First-principles data

formula	space group	method	remark	highest optical phonon frequency at Γ [cm⁻¹]
Co-Pt-Pd-Ni compound CoPtPdNi	Pmmm	EAM (force field)	without LO-TO splitting	258